{"formula": "TaNbCo", "sg": "Fmmm", "xc": "r2SCAN", "partial DOS of Ta 5d states at E_F per eV and Ta atom": 0.72, "partial DOS of Nb 4d states at E_F per eV and Nb atom": 0.83, "partial DOS of Co 3d states at E_F per eV and Co atom": 0.51}